| Compound | Space group | System | experiment | Functional | Remark | Result |
|---|---|---|---|---|---|---|
| diamond-cubic germanium | - | - | highest zone-centre phonon = 300.7 cm⁻¹ (diamond, single crystal, 298 K, Raman scattering) | DFT-r2SCAN | without LO-TO splitting | top optical phonon 296 cm-1 |
| HfMoGaC | P-3m1 | - | - | optB88-vdW | doubtful: it includes the strain energy of another functional's geometry | energy of formation -0.51 eV/atom |
| AgAl3 | C2/c | - | - | N12 | - | density of states within about 0.2 eV of the Fermi level 0.346 states/eV per atom |
| CuGaSeTe | I212121 | biaxial ε∥ = +1.6%, (100) plane | - | DFT-r2SCAN | without LO-TO splitting | top optical phonon 218 cm-1 |
| Rb2NbSeCl5 | I4mm | - | - | optB88-vdW | - | elastic Debye temperature 184.1 K |
| PdInSn | P42/mmc | - | - | r2SCAN+D3(BJ)+SOC | - | density of states within about 0.2 eV of the Fermi level 0.323 states/eV per atom |
| Ca2Mg2AsTe2Cl | Imm2 | - | - | DFT-HSE06 | - | energy of formation -1.38 eV/atom |
| K2CdGeS4 | I-4 | - | - | DFT (LDA) | without LO-TO splitting | top optical phonon 384 cm-1 |
| Zr4Ge2CN | P-3m1 | - | - | DFT-r2SCAN | - | phonon-limited resistivity at 300 K 32.8 μΩ cm |
| ZnAl2B6 | P6/mmm | - | - | DFT-r2SCAN | - | phonon-limited resistivity at 300 K 3.9 μΩ cm |
| Cd3Zn3S2Te4 | P3m1 | applied [1-100]–[0001] shear of +1.12% | - | DFT-HSE06 | - | calculated smallest direct gap 0.911 eV; energy relative to the unstrained cell 0.179 meV/atom; shear stress 0.178 GPa |
| GaGeP | P3m1 | - | - | DFT (LDA) | - | energy of formation -0.23 eV/atom |
| ScWN3 | Ama2 | - | - | DD-RSH-CAM | - | calculated smallest direct gap 3.078 eV |
| Ti3NiPd2Ge3 | Amm2 | under uniaxial strain of +4.5% in the [100] direction | - | MACE-MPA-0 (machine-learned potential) | - | lowest optical phonon at the zone centre (negative if imaginary) 81.04 cm⁻¹ |
| MgY4Zn2Al | R-3m | - | - | HISS | - | volume 24.3 Å³/atom |
| Hg2MnZnS2Se2 | Cm | - | - | optB88-vdW | not the ground state | net moment 0.62 μB/atom |
| TiPd3Au2 | Cmmm | - | - | DFT-r2SCAN | - | density of states within about 0.2 eV of the Fermi level 0.446 states/eV per atom |
| PbZnSnTe3 | Imm2 | - | - | DFT-PBEsol | - | energy of formation -0.24 eV/atom |
| Ca3W2N6 | I4/mmm | -3.6% biaxial strain in the (001) plane | - | DFT-r2SCAN | - | strain normal to the (001) plane 3.230 % |
| TiAuGa | F-43m | - | - | DFT-r2SCAN | - | mean electron mass 0.81 m_e |
| Ba2MgCl6 | P-62m | - | - | r2SCAN+D3(BJ) | - | hole mass (harmonic mean over directions) 1.325 m_e |
| BaMg2O3 | Immm | at 8 GPa | - | PET-OMAD-S (machine-learned potential) | - | volume 12.4 Å³/atom |
| PbCdSnS3 | P3m1 | - | - | DFT-r2SCAN | - | volume 23.8 Å³/atom |
| Li2InGaSe4 | I-4 | - | - | GW (G₀W₀@r2SCAN) | - | calculated smallest direct gap 3.349 eV |